First-principles data

- diffusion of the O vacancy along the (120) twin boundary in monoclinic HfO2, defect charge +2: DD-PBE0 (remark: the same calculation in r2SCAN missed its lab check; no finite-size charge correction) migration energy along [001] 0.84 eV, migration barrier in the plane, perpendicular to [001] 1.15 eV, minimum migration barrier over directions, relative to the bulk value 0.01 eV